First-principles data

## hexagonal lanthanum sesquioxide [P-3m1], N atom occupying an O lattice site paired with a Zr atom occupying a La lattice site (N_O–Zr_La), -2 charge state, 6-fold coordinated O site, Cs symmetry
PBEsol at r2SCAN's lattice results
N–Zr bond length at the defect: 2.079 Å